First-principles data

* bare c-TaN(100) (distorted), reaction [C4H12NSi]* + Ta(NMe2)5 → NMe2* + [C4H12NSi]Ta(NMe2)4* (Ta(NMe2)5 = pentakis(dimethylamido)tantalum) at a full inhibitor layer of bis(dimethylamino)dimethylsilane (bound by SiMe2(NMe2)2 → SiC4H12N* + C2H6N*; 1.3 per nm²), 1.54 nm² cell, gas at 10 Pa: transition-state theory on rev-vdW-DF2//r²SCAN+rVV10 (remark: not checked against measurements; from a constrained structure, not a true saddle; its electronic state is in doubt; the final products' energy is unknown; the ideal slab's distortion is peculiar to this cell; with estimated vibrations) log10(net TOF / s⁻¹) at 150 °C, without competing reactions -65.6, log10(net TOF / s⁻¹) at 250 °C, without competing reactions -54.1, log10(net TOF / s⁻¹) at 350 °C, without competing reactions -46.3
* amorphous HfO2 with 6.7 OH per 100 Å² of surface, reaction [C6H4FN]H* + Hf(NMe2)4 → [C6H4FN]Hf(NMe2)3* + HNMe2 (Hf(NMe2)4 = tetrakis(dimethylamido)hafnium) at a full inhibitor layer of FC6H4NH2 (bound by FC6H4NH2 + OH* → C6H5NF* + H2O; 3.3 per nm²), 1.19 nm² cell, gas at 10 Pa: transition-state theory on optB88-vdW//r²SCAN+rVV10 (remark: not checked against measurements; an unconfirmed saddle; one patch of a glass that a learned potential made; other bonds change too; with estimated vibrations) log10(net TOF / s⁻¹) at 150 °C, without competing reactions -9.2, log10(net TOF / s⁻¹) at 250 °C, without competing reactions -8.8, log10(net TOF / s⁻¹) at 350 °C, without competing reactions -8.6
* pristine (100) surface of TiN, reaction RuCpEt(CO)2 → Ru(C5H5)Et(CO)* + CO* (RuCpEt(CO)2 = dicarbonyl(cyclopentadienyl)(ethyl)ruthenium) at a full inhibitor layer of aniline (bound by aniline → C6H6N* + ½ H2; 4.5 per nm²), 1.78 nm² cell, gas at 10 Pa: transition-state theory on rev-vdW-DF2//r²SCAN+rVV10 (remark: not checked against measurements; from a constrained structure, not a true saddle; the final products' energy is unknown; with estimated vibrations) log10(net TOF / s⁻¹) at 150 °C, without competing reactions -44.7, log10(net TOF / s⁻¹) at 250 °C, without competing reactions -36.5, log10(net TOF / s⁻¹) at 350 °C, without competing reactions -31.0
* (0001) surface of wurtzite CoO bearing 5.7 bridging OH groups per square nanometre, representing cobalt native oxide, reaction Ru(PhEt)(Et-chd) → C16H21Ru* + H* (by C-H scission, and then H2O leaves to the gas, taking the surface's OH with it; Ru(PhEt)(Et-chd) = (1-ethyl-1,4-cyclohexadiene)(ethylbenzene)ruthenium), 1.40 nm² cell, gas at 10 Pa: transition-state theory on rev-vdW-DF2//r²SCAN+rVV10 (remark: this method missed its lab check on sticking probabilities; a lower path may exist; an upper limit; crowded by its periodic images; this method nearly closes the oxide's gap; with estimated vibrations) log10(net TOF / s⁻¹) at 150 °C, without competing reactions -6.5, log10(net TOF / s⁻¹) at 250 °C, without competing reactions -5.4, log10(net TOF / s⁻¹) at 350 °C, without competing reactions -4.7, log10(net TOF / s⁻¹) at 450 °C, without competing reactions -4.1
* clean Cu(111), reaction Co(CO)3(NO) → Co(CO)3* + NO* at a full inhibitor layer of aniline (bound by aniline → C6H6N* + ½ H2; 5.4 per nm²), 1.48 nm² cell, gas at 10 Pa: transition-state theory on rev-vdW-DF2//r²SCAN+rVV10 (remark: not checked against measurements; a structure isn't fully relaxed; a surface atom is drawn up, over an unknown barrier; from a constrained structure, not a true saddle; the final products' energy is unknown; with estimated vibrations) log10(net TOF / s⁻¹) at 150 °C, without competing reactions -64.2, log10(net TOF / s⁻¹) at 250 °C, without competing reactions -52.1, log10(net TOF / s⁻¹) at 350 °C, without competing reactions -43.8
* bare Ru(0001), reaction [C4H9S]* + Hf(MeCp)2Me2 → Me* + [C4H9S]Hf(MeCp)2Me (Hf(MeCp)2Me2 = dimethylbis(methylcyclopentadienyl)hafnium) at a full inhibitor layer of butanethiol (bound by BuSH → C4H9S* + ½ H2; 5.7 per nm²), 1.57 nm² cell, gas at 10 Pa: transition-state theory on rev-vdW-DF2//r²SCAN+rVV10 (remark: not checked against measurements; a structure isn't fully relaxed; an inhibitor lifts off the surface, over an unknown barrier; from a constrained structure, not a true saddle; the final products' energy is unknown; with estimated vibrations) log10(net TOF / s⁻¹) at 150 °C, without competing reactions -39.6, log10(net TOF / s⁻¹) at 250 °C, without competing reactions -32.7, log10(net TOF / s⁻¹) at 350 °C, without competing reactions -27.9
* bare W(110), reaction MoCl5 → MoCl5* (between the inhibitors) at a full inhibitor layer of butanethiol (bound by BuSH → C4H9S* + ½ H2; 6.1 per nm²), less one molecule per cell,, 1.48 nm² cell, gas at 10 Pa: transition-state theory on r²SCAN+rVV10 (remark: not checked against measurements; from a constrained structure, not a true saddle; the adsorbed precursor is ionized, so this holds only at about one per cell; the inhibitors move aside, over an unknown barrier; the reference layer relaxed to a lower form; the top may be a constrained point on the way into the layer; with estimated vibrations) log10(net TOF / s⁻¹) at 250 °C, without competing reactions 4.1, log10(net TOF / s⁻¹) at 400 °C, without competing reactions 4.1, log10(net TOF / s⁻¹) at 550 °C, without competing reactions 4.0
* β-Si3N4(0001) with 6.0 OH and 6.0 NH per nm², carrying the product of O-H* + Mo(C6H6)2 → O-Mo(C6H6)(C6H6·H)*, reaction Mo(C6H6)(C6H6·H)* + H2 → MoH(C6H6)(C6H6·H)* + H* (with that H on an atom that held the fragment), 1.50 nm² cell, gas at 10 Pa: transition-state theory on rev-vdW-DF2//r²SCAN+rVV10 (remark: not checked against measurements; a by-product's leaving isn't counted; a higher saddle may lie on the way; a lower path may exist; a product has no bond to the surface, and might desorb; other bonds change too; the product can fall back, so it assumes a further step that takes 1 s; the slab has a lower form; with estimated vibrations) log10(net TOF / s⁻¹) at 150 °C, without competing reactions -7.6, log10(net TOF / s⁻¹) at 250 °C, without competing reactions -6.8, log10(net TOF / s⁻¹) at 350 °C, without competing reactions -7.4, log10(net TOF / s⁻¹) at 450 °C, without competing reactions -7.9
* clean Pt(111), reaction C2H3O2* + H2O → AcOH + OH* at a full inhibitor layer of acetic acid (bound by AcOH → C2H3O2* + ½ H2; 7.2 per nm²), 1.67 nm² cell, gas at 10 Pa: transition-state theory on rev-vdW-DF2//r²SCAN+rVV10 (remark: r2SCAN+rVV10 missed its lab check on layers' densities and losses; a higher saddle may lie on the way; includes a rearrangement of the surface) log10(net TOF / s⁻¹) at 150 °C, without competing reactions -2.6, log10(net TOF / s⁻¹) at 250 °C, without competing reactions -1.8, log10(net TOF / s⁻¹) at 350 °C, without competing reactions -1.4, log10(net TOF / s⁻¹) at 450 °C, without competing reactions -1.1
* H-terminated Si(110) (one H per top-layer Si atom), reaction Si-H* + MoOCl4 → Si-Cl* + MoHOCl3, 1.25 nm² cell, gas at 10 Pa: transition-state theory on rev-vdW-DF2//r²SCAN+rVV10 (remark: this method missed its lab check on sticking probabilities; an electron probably moves on adsorption; the path was followed in a higher electronic state; with estimated vibrations) log10(net TOF / s⁻¹) at 150 °C, without competing reactions -9.4, log10(net TOF / s⁻¹) at 250 °C, without competing reactions -7.7, log10(net TOF / s⁻¹) at 350 °C, without competing reactions -6.5, log10(net TOF / s⁻¹) at 450 °C, without competing reactions -5.7
* amorphous SiO2 with 4.1 OH per 100 Å² of surface, reaction O-H* + HfCl4 → O-HfCl3* + HCl at a full inhibitor layer of (dimethylamino)dimethyl(3,3,3-trifluoropropyl)silane (bound by SiMe2(C2H4CF3)(NMe2) + H* → SiC5H10F3* + C2H7N; 2.1 per nm²), less one molecule per cell,, 1.45 nm² cell, gas at 10 Pa: transition-state theory on rev-vdW-DF2//r²SCAN+rVV10 (remark: not checked against measurements; one patch of a glass that a learned potential made; the slab has a lower form; with estimated vibrations) log10(net TOF / s⁻¹) at 150 °C, without competing reactions 1.9, log10(net TOF / s⁻¹) at 250 °C, without competing reactions 1.4, log10(net TOF / s⁻¹) at 350 °C, without competing reactions 1.0
* pristine Ge(100) with tilted dimers in a p(2×2) arrangement, reaction Si3H8 → SiH(SiH3)2* + H*, 1.28 nm² cell, gas at 10 Pa: transition-state theory on rev-vdW-DF2//r²SCAN+rVV10 (remark: this method missed its lab check on sticking probabilities; a lower path may exist) log10(net TOF / s⁻¹) at 150 °C, without competing reactions 0.0, log10(net TOF / s⁻¹) at 250 °C, without competing reactions -0.2, log10(net TOF / s⁻¹) at 350 °C, without competing reactions -0.6, log10(net TOF / s⁻¹) at 450 °C, without competing reactions -2.0
* clean Mo(110), reaction Mo(CO)6 → Mo(CO)5* + CO* at a full inhibitor layer of pyridine (bound by pyridine → C5H4N* + ½ H2; 4.6 per nm²), less one molecule per cell,, 1.54 nm² cell, gas at 10 Pa: transition-state theory on rev-vdW-DF2//r²SCAN+rVV10 (remark: not checked against measurements; from a constrained structure, not a true saddle; the rate leaves out the wait in a deeper state, so may be far too fast; the top may be a constrained point on the way into the layer; with estimated vibrations) log10(net TOF / s⁻¹) at 150 °C, without competing reactions -1.0, log10(net TOF / s⁻¹) at 250 °C, without competing reactions -1.4, log10(net TOF / s⁻¹) at 350 °C, without competing reactions -1.7
* 2×1 reconstruction of the Si0.5Ge0.5 (100) surface terminated with one chlorine per dimerized atom, reaction Cl* + PH2(tBu) → PH(tBu)* + HCl (PH2(tBu) = (tert-butyl)phosphine), 1.22 nm² cell, gas at 10 Pa: transition-state theory on r²SCAN+rVV10 (remark: this method missed its lab check on sticking probabilities; a lower, reacted state exists; one random arrangement of the alloy) log10(net TOF / s⁻¹) at 150 °C, without competing reactions -5.9, log10(net TOF / s⁻¹) at 250 °C, without competing reactions -4.8, log10(net TOF / s⁻¹) at 350 °C, without competing reactions -4.0, log10(net TOF / s⁻¹) at 450 °C, without competing reactions -3.4
* amorphous MoO3 with 4.1 OH per nm² (a model of molybdenum's native oxide), carrying the product of Mo(MeCp)(CO)2(NO) → Mo(MeCp)(CO)(NO)* + CO, reaction Mo(MeCp)(CO)(NO)* + H2 → MoH(CO)(NO)* + MeCpH, 1.46 nm² cell, gas at 10 Pa: transition-state theory on optB88-vdW//r²SCAN+rVV10 (remark: not checked against measurements; a higher saddle may lie on the way; a lower path may exist; a spin crossing wasn't calculated; its electronic state is in doubt; one patch of a glass that a learned potential made; the precursor's own reaction is doubtful) log10(net TOF / s⁻¹) at 150 °C, without competing reactions -15.7, log10(net TOF / s⁻¹) at 250 °C, without competing reactions -12.0, log10(net TOF / s⁻¹) at 350 °C, without competing reactions -9.6, log10(net TOF / s⁻¹) at 450 °C, without competing reactions -7.8
* hydroxylated monoclinic ZrO2(-111) facet bearing 4.5 bridging OH groups per square nanometer, reaction O-H* + Ru(EtCp)(NC4H4) → O-Ru(NC4H4)* + EtCpH (Ru(EtCp)(NC4H4) = (ethylcyclopentadienyl)(pyrrolyl)ruthenium), 1.33 nm² cell, gas at 10 Pa: transition-state theory on optB88-vdW//r²SCAN+rVV10 (remark: r2SCAN+rVV10 missed its lab check on sticking probabilities; a higher saddle may lie on the way; an upper limit) log10(net TOF / s⁻¹) at 150 °C, without competing reactions -11.0, log10(net TOF / s⁻¹) at 250 °C, without competing reactions -5.4, log10(net TOF / s⁻¹) at 350 °C, without competing reactions -3.2, log10(net TOF / s⁻¹) at 450 °C, without competing reactions -2.5
* (0001)-oriented 4H-SiC whose topmost Si atoms each carry one OH, reaction O-H* + HfCp(NMe2)3 → O-Hf(NMe2)3* + CpH (HfCp(NMe2)3 = (cyclopentadienyl)tris(dimethylamido)hafnium), 0.98 nm² cell, gas at 10 Pa: transition-state theory on r²SCAN+rVV10 (remark: this method missed its lab check on sticking probabilities; on the hexagonally stacked one of this polytype's two terraces; other bonds change too; the saddle may be that of another motion; with estimated vibrations) log10(net TOF / s⁻¹) at 150 °C, without competing reactions -18.8, log10(net TOF / s⁻¹) at 250 °C, without competing reactions -15.9, log10(net TOF / s⁻¹) at 350 °C, without competing reactions -14.0, log10(net TOF / s⁻¹) at 450 °C, without competing reactions -12.5
* amorphous Al2O3 with 7.2 OH per 100 Å² of surface, reaction Ru(acac)2(CO)2 → Ru(acac)2(CO)* + CO (Ru(acac)2(CO)2 = bis(acetylacetonato)dicarbonylruthenium), 2.22 nm² cell, gas at 10 Pa: transition-state theory on optB88-vdW//r²SCAN+rVV10 (remark: r2SCAN+rVV10 missed its lab check on sticking probabilities; a higher saddle may lie on the way; an unconfirmed saddle; an upper limit; one patch of a glass that a learned potential made; the slab has a lower form; with estimated vibrations) log10(net TOF / s⁻¹) at 150 °C, without competing reactions -10.1, log10(net TOF / s⁻¹) at 250 °C, without competing reactions -7.5, log10(net TOF / s⁻¹) at 350 °C, without competing reactions -6.8, log10(net TOF / s⁻¹) at 450 °C, without competing reactions -6.3
* clean Co(0001), reaction [C4H9O3P]H* + Hf(NMe2)4 → [C4H9O3P]Hf(NMe2)3* + HNMe2 (Hf(NMe2)4 = tetrakis(dimethylamido)hafnium) at a full inhibitor layer of butylphosphonic acid (bound by BuPO3H2 → PC4H10O3* + ½ H2; 5.4 per nm²), less one molecule per cell,, 1.47 nm² cell, gas at 10 Pa: transition-state theory on rev-vdW-DF2//r²SCAN+rVV10 (remark: not checked against measurements; an unconfirmed saddle; with estimated vibrations) log10(net TOF / s⁻¹) at 150 °C, without competing reactions -23.6, log10(net TOF / s⁻¹) at 250 °C, without competing reactions -20.0, log10(net TOF / s⁻¹) at 350 °C, without competing reactions -17.6